Simulation summary

crystal & symmetry & system & theory & M_tot(with vacancy) − M_tot(pristine) [μB] \\
\hline
orthorhombic MoIr₂ & #63 & neutral iridium-site vacancy (VIr) & r²SCAN & 0.00 \\